Relaxed structures from a DFT study of these cases:
- Rh in place of one Ru atom in the top plane of the Ru(10-11) surface
- Rh in place of one Ru atom 0.3 Å below the Ru(10-11) surface
- Rh in place of one Ru atom 2.3 Å below the Ru(10-11) surface
- Rh in place of one Ru atom 4.4 Å below the Ru(10-11) surface

They can include metastable forms, forms that only their symmetry keeps from distorting, and reference structures, such as a clean host or a free molecule. Many lattices were held, and may come from another functional. Learned potentials proposed many of the starting structures, and made any amorphous part.

A slab (1 Rh and 59 Ru atoms), relaxed in rev-vdW-DF2 with the first 20 atoms held:
60
Lattice="8.3445 0 0 -2.6488 7.9129 0 0 0 24.1" pbc="T T F"
Ru 7.756 1.501 5.5
Ru 5.557 3.083 5.5
Ru 3.358 4.666 5.5
Ru 1.16 6.248 5.5
Ru -1.039 7.831 5.5
Ru 4.023 0.952 5.843
Ru 1.825 2.535 5.843
Ru -0.374 4.117 5.843
Ru 5.772 5.7 5.843
Ru 3.573 7.283 5.843
Ru 5.997 1.376 7.556
Ru 3.798 2.958 7.556
Ru 1.6 4.541 7.556
Ru -0.599 6.123 7.556
Ru 5.547 7.706 7.556
Ru 2.264 0.827 7.899
Ru 0.066 2.41 7.899
Ru 6.212 3.992 7.899
Ru 4.013 5.575 7.899
Ru 1.814 7.158 7.899
Ru 4.239 1.25 9.619
Ru 2.039 2.833 9.615
Ru -0.16 4.416 9.619
Ru 5.986 5.997 9.619
Ru 3.787 7.58 9.619
Ru 0.507 0.705 9.961
Ru 6.653 2.285 9.96
Ru 4.452 3.867 9.96
Ru 2.254 5.449 9.96
Ru 0.056 7.034 9.96
Ru 2.477 1.123 11.664
Ru 0.278 2.706 11.664
Ru 6.425 4.29 11.664
Ru 4.227 5.873 11.664
Ru 2.029 7.454 11.664
Ru 7.096 0.581 12.014
Ru 4.887 2.16 12.016
Ru 2.693 3.741 12.012
Ru 0.497 5.32 12.016
Ru -1.702 6.914 12.014
Ru 0.711 0.988 13.757
Ru 6.861 2.572 13.757
Ru 4.661 4.157 13.757
Ru 2.462 5.74 13.757
Ru 0.261 7.323 13.757
Ru 5.321 0.435 14.079
Ru 3.128 2.022 14.068
Ru 0.924 3.608 14.068
Ru -1.277 5.184 14.08
Ru 4.869 6.765 14.077
Ru 7.314 0.885 15.74
Ru 5.107 2.467 15.736
Ru 2.931 4.073 15.741
Ru 0.717 5.627 15.736
Ru -1.484 7.217 15.74
Ru 3.574 0.304 16.034
Ru -0.847 3.486 16.034
Ru 5.325 5.061 16.03
Ru 3.108 6.657 16.03
Rh 1.379 1.916 16.079

A slab (1 Rh and 59 Ru atoms), relaxed in rev-vdW-DF2 with the first 20 atoms held:
60
Lattice="8.3445 0 0 -2.6488 7.9129 0 0 0 24.1" pbc="T T F"
Ru 7.756 1.501 5.5
Ru 5.557 3.083 5.5
Ru 3.358 4.666 5.5
Ru 1.16 6.248 5.5
Ru -1.039 7.831 5.5
Ru 4.023 0.952 5.843
Ru 1.825 2.535 5.843
Ru -0.374 4.117 5.843
Ru 5.772 5.7 5.843
Ru 3.573 7.283 5.843
Ru 5.997 1.376 7.556
Ru 3.798 2.958 7.556
Ru 1.6 4.541 7.556
Ru -0.599 6.123 7.556
Ru 5.547 7.706 7.556
Ru 2.264 0.827 7.899
Ru 0.066 2.41 7.899
Ru 6.212 3.992 7.899
Ru 4.013 5.575 7.899
Ru 1.814 7.158 7.899
Ru 4.237 1.251 9.617
Ru 2.039 2.833 9.622
Ru -0.159 4.415 9.617
Ru 5.986 5.996 9.617
Ru 3.786 7.58 9.617
Ru 0.506 0.703 9.96
Ru 6.65 2.286 9.961
Ru 4.452 3.867 9.96
Ru 2.254 5.449 9.96
Ru 0.057 7.032 9.961
Ru 2.479 1.125 11.663
Ru 0.28 2.708 11.663
Ru 6.42 4.288 11.671
Ru 4.227 5.873 11.663
Ru 2.028 7.449 11.671
Ru 7.092 0.577 12.01
Ru 4.893 2.158 12.012
Ru 2.697 3.747 12.018
Ru 0.493 5.325 12.012
Ru -1.704 6.909 12.01
Ru 0.713 0.991 13.755
Ru 6.863 2.576 13.757
Ru 4.665 4.157 13.754
Ru 2.46 5.743 13.754
Ru 0.264 7.326 13.758
Ru 5.323 0.439 14.079
Ru 3.116 2.01 14.075
Ru 0.917 3.593 14.076
Ru -1.274 5.188 14.079
Ru 4.87 6.766 14.073
Ru 7.312 0.893 15.739
Ru 5.129 2.474 15.739
Ru 0.717 5.65 15.739
Ru -1.475 7.218 15.739
Rh 2.916 4.052 15.777
Ru 3.568 0.322 16.033
Ru 1.356 1.885 16.029
Ru -0.828 3.486 16.033
Ru 5.325 5.073 16.033
Ru 3.12 6.66 16.033

A slab (1 Rh and 59 Ru atoms), relaxed in rev-vdW-DF2 with the first 20 atoms held:
60
Lattice="8.3445 0 0 -2.6488 7.9129 0 0 0 24.1" pbc="T T F"
Ru 7.756 1.501 5.5
Ru 5.557 3.083 5.5
Ru 3.358 4.666 5.5
Ru 1.16 6.248 5.5
Ru -1.039 7.831 5.5
Ru 4.023 0.952 5.843
Ru 1.825 2.535 5.843
Ru -0.374 4.117 5.843
Ru 5.772 5.7 5.843
Ru 3.573 7.283 5.843
Ru 5.997 1.376 7.556
Ru 3.798 2.958 7.556
Ru 1.6 4.541 7.556
Ru -0.599 6.123 7.556
Ru 5.547 7.706 7.556
Ru 2.264 0.827 7.899
Ru 0.066 2.41 7.899
Ru 6.212 3.992 7.899
Ru 4.013 5.575 7.899
Ru 1.814 7.158 7.899
Ru 4.235 1.25 9.62
Ru 2.039 2.833 9.618
Ru -0.159 4.413 9.62
Ru 5.987 5.998 9.618
Ru 3.787 7.582 9.618
Ru 0.506 0.704 9.96
Ru 6.649 2.286 9.96
Ru 4.453 3.868 9.961
Ru 2.255 5.45 9.961
Ru 0.057 7.031 9.961
Ru 2.484 1.122 11.664
Ru 0.276 2.711 11.664
Ru 6.427 4.289 11.665
Ru 4.225 5.869 11.666
Ru 2.027 7.456 11.665
Ru 7.087 0.573 12.006
Ru 4.893 2.161 12.012
Ru 2.694 3.742 12.019
Ru 0.496 5.326 12.012
Ru -1.706 6.902 12.005
Rh 0.713 0.99 13.743
Ru 6.851 2.579 13.755
Ru 4.668 4.153 13.761
Ru 2.457 5.745 13.761
Ru 0.271 7.315 13.755
Ru 5.324 0.437 14.08
Ru 3.132 2.026 14.091
Ru 0.928 3.613 14.09
Ru -1.275 5.187 14.079
Ru 4.864 6.757 14.076
Ru 7.318 0.888 15.746
Ru 5.115 2.468 15.746
Ru 0.718 5.633 15.746
Ru -1.48 7.221 15.746
Ru 2.921 4.058 15.751
Ru 3.565 0.311 16.034
Ru 1.371 1.904 16.039
Ru -0.836 3.48 16.034
Ru 5.321 5.066 16.04
Ru 3.115 6.653 16.041

A slab (1 Rh and 59 Ru atoms), relaxed in rev-vdW-DF2 with the first 20 atoms held:
60
Lattice="8.3445 0 0 -2.6488 7.9129 0 0 0 24.1" pbc="T T F"
Ru 7.756 1.501 5.5
Ru 5.557 3.083 5.5
Ru 3.358 4.666 5.5
Ru 1.16 6.248 5.5
Ru -1.039 7.831 5.5
Ru 4.023 0.952 5.843
Ru 1.825 2.535 5.843
Ru -0.374 4.117 5.843
Ru 5.772 5.7 5.843
Ru 3.573 7.283 5.843
Ru 5.997 1.376 7.556
Ru 3.798 2.958 7.556
Ru 1.6 4.541 7.556
Ru -0.599 6.123 7.556
Ru 5.547 7.706 7.556
Ru 2.264 0.827 7.899
Ru 0.066 2.41 7.899
Ru 6.212 3.992 7.899
Ru 4.013 5.575 7.899
Ru 1.814 7.158 7.899
Ru 4.238 1.251 9.616
Ru 2.043 2.831 9.613
Ru -0.163 4.419 9.614
Ru 5.987 5.998 9.616
Ru 3.786 7.579 9.617
Ru 0.503 0.695 9.955
Ru 6.645 2.279 9.956
Ru 4.454 3.869 9.96
Ru 2.254 5.45 9.964
Ru 0.057 7.034 9.96
Ru 2.485 1.123 11.663
Rh 0.279 2.707 11.669
Ru 6.421 4.295 11.664
Ru 4.233 5.868 11.667
Ru 2.022 7.46 11.667
Ru 7.084 0.567 12.009
Ru 4.895 2.162 12.013
Ru 2.703 3.75 12.017
Ru 0.499 5.336 12.017
Ru -1.702 6.911 12.012
Ru 0.716 0.991 13.765
Ru 6.858 2.575 13.765
Ru 4.664 4.158 13.76
Ru 2.466 5.743 13.759
Ru 0.265 7.325 13.758
Ru 5.323 0.438 14.079
Ru 3.123 2.021 14.079
Ru 0.934 3.615 14.095
Ru -1.273 5.185 14.079
Ru 4.873 6.768 14.079
Ru 7.32 0.893 15.74
Ru 5.125 2.475 15.739
Ru 2.92 4.057 15.747
Ru 0.723 5.64 15.745
Ru -1.476 7.227 15.739
Ru 3.569 0.32 16.034
Ru 1.371 1.902 16.038
Ru -0.829 3.485 16.037
Ru 5.319 5.067 16.035
Ru 3.118 6.649 16.036
